MeSO3H adsorbed on dried amorphous SiO2, with strained, exposed Si and 1.4 free OH per nm² (coverage 0.69 per nm², reacted: split into CH3SO3 (on Si) and H (on O), 1 O-H bond opened) was studied in HSE06-D3//r2SCAN+rVV10 (remark: the same calculation in r2SCAN+rVV10 missed its lab check; one small patch, and a learned potential made the glass; the surface is metastable, as it has a lower form; other products may be lower), where its reactive adsorption energy relative to the gas-phase molecule (negative = exothermic) equals -3.16 eV.
A Zn atom (bonded to 6 O; to 5 O without the defect; 3.12 Å from the defect) at an O vacancy holding one H (charge -1; as H on metal; the missing O was bonded to 1 In, 1 Ga and 2 Zn; nearest metals Zn at 1.9 Å, Zn at 2.1 Å, In at 2.7 Å, Ga at 2.7 Å and Zn at 3.1 Å) in non-crystalline InGaZnO4 was studied in r²SCAN (remark: not checked against measurements; a learned potential made the glass; metals trap two of the electrons, and in HSE06 such forms are almost never as stable as charge +1; without the cell's charged background, about 0.2 eV higher per unit of positive charge; with the core hole its sign may differ), where its Zn 1s BE shift (initial state only) vs. mean Zn BE of the defect-free film equals -0.89 eV and its change in the atom's initial-state Zn 1s binding energy on introducing the defect equals -0.35 eV.